First-principles data

Calculations on Heusler Ru2MnGa with r2SCAN yield a maximum phonon frequency of 286 cm⁻¹, a phonon band centre of 198 cm⁻¹, a Debye temperature from the mean phonon frequency of 380 K, a maximum phonon gap of 0 cm⁻¹, a ZPE of 36.8 meV atom⁻¹ and a constant-volume specific heat (Cv, 298 K) of 0.282 J g⁻¹ K⁻¹.

Calculations on ordered Mg0.5Zn0.5Se (Pnma, #62) with r2SCAN+rVV10 yield a mean Mg on-site force constant of 100 N/m, a mean Zn on-site force constant of 96 N/m and a mean Se on-site force constant of 119 N/m.